DFT results

FeY2C2 (001) in C2/m, t_film = 16.9 Å / r2SCAN meta-GGA / near-Fermi-level density of states (DOS, window half-width ≈ 0.2 eV): 0.452 states/eV per atom / spin polarization near E_F: -7.43 % / maximum local spin moment: 1.906 Bohr magnetons
Mg4In4Sn in I4/mmm, (001) surface, 4.4 Å film / PBEsol+D3(BJ) / near-Fermi-level density of states (DOS, window half-width ≈ 0.2 eV): 0.511 states/eV per atom
PtRu (110) in P4/nmm, t_film = 5.7 Å / r²SCAN+D3(BJ)-ATM (remark: doubtful) / near-Fermi-level density of states (DOS, window half-width ≈ 0.2 eV): 1.014 states/eV per atom
VTi2CN2 in I4/mmm / HISS / near-Fermi-level density of states (DOS, window half-width ≈ 0.2 eV): 0.306 states/eV per atom
Sn5In, thin film exposing the (010) face, ~14 Å thick ({110} of the parent tetragonal lattice) / HSE06 hybrid DFT / near-Fermi-level density of states (DOS, window half-width ≈ 0.2 eV): 0.366 states/eV per atom
ScTi2N2 in Immm, (010) surface, 6.2 Å film / MS1 / near-Fermi-level density of states (DOS, window half-width ≈ 0.2 eV): 0.533 states/eV per atom
Ru2CsAs2 in I4/mmm / DFT (PBEsol) / near-Fermi-level density of states (DOS, window half-width ≈ 0.2 eV): 0.659 states/eV per atom
Ti2Zr2HfN5 (001) in Immm, t_film = 15.6 Å / DFT (PBEsol) (remark: doubtful) / near-Fermi-level density of states (DOS, window half-width ≈ 0.2 eV): 0.458 states/eV per atom
Rh2B in Pnma, (010) surface, 3.8 Å film / r²SCAN+D3(BJ) / near-Fermi-level density of states (DOS, window half-width ≈ 0.2 eV): 1.325 states/eV per atom
Sn2MgNa6 (001) in C2/m, t_film = 9.2 Å / DFT-LDA / near-Fermi-level density of states (DOS, window half-width ≈ 0.2 eV): 0.140 states/eV per atom
Ni2PtCo2, thin film exposing the (10-11) face, about 9 Å thick, orientation given in the ordered crystal's axes, with iron in place of the outermost cobalt / HSE06 hybrid DFT / near-Fermi-level density of states (DOS, window half-width ≈ 0.2 eV): 0.317 states/eV per atom / spin polarization near E_F: -17.21 % / maximum local spin moment: 3.363 Bohr magnetons
Ru2CaC2 (100) in I4/mmm, t_film = 3.8 Å / DFT (PBEsol) / near-Fermi-level density of states (DOS, window half-width ≈ 0.2 eV): 0.468 states/eV per atom
CeSF in P4/nmm / DFT (PBEsol) (remark: doubtful) / near-Fermi-level density of states (DOS, window half-width ≈ 0.2 eV): 2.366 states/eV per atom
Pd2CaGeSi (100) in I4mm, t_film = 4.2 Å / HSE06 hybrid DFT (remark: doubtful) / near-Fermi-level density of states (DOS, window half-width ≈ 0.2 eV): 0.487 states/eV per atom
RhSn4 in I41/acd, (110) surface, 8.9 Å film / SG4 / near-Fermi-level density of states (DOS, window half-width ≈ 0.2 eV): 0.394 states/eV per atom
RuS in P4/nmm, atomically thin sheet, 2L / DFT-LDA / near-Fermi-level density of states (DOS, window half-width ≈ 0.2 eV): 0.308 states/eV per atom
Ti4Fe5Al in P4/mmm / DFT (PBEsol) / near-Fermi-level density of states (DOS, window half-width ≈ 0.2 eV): 0.449 states/eV per atom / G_VRH: 104.4 GPa / VRH-averaged elastic modulus E: 268.1 GPa / elastic stiffness constant C11: 397.2 GPa / elastic stiffness constant C12: 114.8 GPa / elastic stiffness constant C13: 109.8 GPa
Mo4W4Nb3, thin film exposing the (100) face, about 14 Å thick, orientation given in the ordered crystal's axes, with aluminum in place of the outermost tungsten / DFT (PBEsol) / near-Fermi-level density of states (DOS, window half-width ≈ 0.2 eV): 0.633 states/eV per atom
InAgAuY in F-43m / r2SCAN meta-GGA / near-Fermi-level density of states (DOS, window half-width ≈ 0.2 eV): 0.347 states/eV per atom / average Fermi velocity: 7.819 10⁵ m/s
ZnNb2Hf2 (101) in I4/mmm, t_film = 9.8 Å / MS-B86bl / near-Fermi-level density of states (DOS, window half-width ≈ 0.2 eV): 1.240 states/eV per atom
Sn2GeSi (10-10) in P-3m1, 14.6 Å thick hydrogen-passivated film / r²SCAN+SOC / near-Fermi-level density of states (DOS, window half-width ≈ 0.2 eV): 0.040 states/eV per atom
CrB-type SrGe (001), t_film = 14.5 Å / DFT (PBEsol) / near-Fermi-level density of states (DOS, window half-width ≈ 0.2 eV): 0.258 states/eV per atom
ZrHf3C2N2 (010) in C2/m, t_film = 8.1 Å / DFT-LDA / near-Fermi-level density of states (DOS, window half-width ≈ 0.2 eV): 0.325 states/eV per atom
CaSr6Ba2 (001) in C2/m, t_film = 11.9 Å / HSEsol / near-Fermi-level density of states (DOS, window half-width ≈ 0.2 eV): 1.285 states/eV per atom